Calculated properties

According to r2SCAN+rVV10, Sr₄P₂Te (space group #227) (at 300 kelvin) has a cutoff frequency for 50% of the phonon heat transport in 100 nm grains of 41 cm⁻¹ and a cutoff frequency for 90% of the phonon heat transport in 100 nm grains of 107 cm⁻¹.
At the r2SCAN+rVV10 level, Sr₃AsP (space group #14) shows an average phonon frequency of the Sr atoms of 108 cm⁻¹, an average phonon frequency of the As atoms of 123 cm⁻¹ and an average phonon frequency of the P atoms of 204 cm⁻¹.